Computed values

tetragonal CaFeO2 (P4/mmm); HSEsol; magnetization M: 1.0 Bohr magnetons per atom
(100)-oriented layered perovskite Sr2RuO4 surface (I4/mmm), 9.6 Å film; HISS+SOC (remark: doubtful); electron affinity: 3.6 eV
hexagonal Hf6GeAs2 (P-62m); HSE06; N(E) within ~0.2 eV of E_F: 0.267 states/eV per atom
(10-10)-oriented hexagonal SnAs surface (P63/mmc), 3.4 Å film; r2SCAN (remark: doubtful); work function Φ: 4.7 eV
HfNb3Ag4Ge8 (I4mm); r2SCAN; formation energy: -0.2 eV/atom
Mg2WO5 (Cmcm), F substituting for O (3-fold site), 1 in 30; r2SCAN+D3(BJ)-ATM; net spin magnetization integrated over the cell: 1 μ_B; max. atomic spin moment m_s: 0.398 μ_B
LaZnGe (Cmcm); r2SCAN; N(E) within ~0.4 eV of E_F: 0.552 states/eV per atom; Voigt–Reuss–Hill shear modulus: 58.49 GPa; E_VRH: 140.2 GPa; Poisson's ratio ν_H in the Hill approximation: 0.198; v_L (polycrystal): 4.843 km s⁻¹; transverse sound velocity v_t of the polycrystalline aggregate: 2.971 km s⁻¹
YNiAl2 (Cmmm), (100) surface, 10.4 Å film; r2SCAN; surface energy σ: 1.6 J/m^2